Computed values

crystal  symmetry  case  theory  result
ErNbO4  I-4m2  +1% biaxial strain in the (001) plane  GGA-PBEsol  εzz (z normal to the (001) plane) -1.228 %
lithium formate monohydrate (LiCH3O3)  -  -  PBEsol0  theoretical minimum direct band gap 7.903 eV